We ran r2SCAN on substitutional germanium on the beryllium site in beryllium oxide [P42/mnm] (substitution level 1/16) and found that its median energy of the optical transitions is 13.14 eV. We ran HSE06 on Mg3 S1 Sn1 Te3 [Cm] and found that its median energy of the optical transitions is 4.164 eV. When Be1 Ge4 Mg3 P8 [C2] is calculated with HSE06, the median energy of the optical transitions is 5.417 eV and the energy of mixing from MgGeP2 and BeGeP2 in the I-42d structure is 42.07 meV/atom. When Hf3ZrO8 [Pm] is calculated with HSE06, the median energy of the optical transitions is 10.04 eV. We ran M11-L on As1 O8 Sc2 V1 [I-4m2] and found that its median energy of the optical transitions is 7.489 eV. We ran LC-ωPBE on Au1 Cl6 Cs1 Cu1 Rb1 [I-4m2] and found that its median energy of the optical transitions is 8.139 eV. When Ge1 O8 Si1 Zn4 [I-4] is calculated with HSE06, the median energy of the optical transitions is 12.77 eV and the energy of mixing from Zn2SiO4 and Zn2GeO4 in the I-42d structure is 3.521 meV/atom. We ran DD-r2SCANH on Cs1 F6 Ge1 Na1 [C2] and found that its median energy of the optical transitions is 20.88 eV. When BaTiAs2O8 [P-3] is calculated with PBEsol, the median energy of the optical transitions is 7.372 eV. We ran r2SCAN on magnesium orthogermanate [I41/amd] and found that its median energy of the optical transitions is 11.87 eV. When chalcopyrite cadmium germanium phosphide is calculated with r2SCAN, the median energy of the optical transitions is 4.071 eV. When LiNbO3-type magnesium titanate is calculated with PBEsol, the median energy of the optical transitions is 6.381 eV.